Calculated properties

## Nb7Sr6O21 in R-3
r²SCAN+rVV10, from the optical spectrum results
ħω_p (Drude): 3.81 eV